Simulation summary

With AM05, we obtain for BaCa₄Cd intermetallic (P4/mmm, tetragonal) ((001) in-plane biaxial strain of -1.5%) a density of electronic states g(E) within roughly 0.2 eV on either side of the Fermi level of 1.159 states/eV per atom and an average in-plane stress (tensile positive) of -0.370 GPa.
Calculations on body-centered cubic lead with WC yield a density of electronic states g(E) within roughly 0.2 eV on either side of the Fermi level of 0.571 states/eV per atom and an average electron speed at the Fermi level of 13.56 10⁵ m/s.